Simulation summary

gas-phase dissociative electron attachment e⁻ + PhNMe2 → Ph⁻ + NMe2, parent molecule: N,N-dimethylaniline by B2GP-PLYP-D3(BJ)//ωB97X-D3(BJ) (remark: not checked against measurements) → 0 K thermochemical threshold energy 2.93 eV
TiB in Pnma, (001) top surface, current along [010], single crystal with fully diffuse surfaces by r2SCAN + a Boltzmann size-effect model (remark: not checked against measurements; its bulk resistivity comes from a calculation that missed its lab check) → ρ_film (5 nm, 295 K) 13.6 micro-ohm cm, ρ_film (10 nm, 295 K) 11.5 micro-ohm cm, ρ_film (20 nm, 295 K) 10.4 micro-ohm cm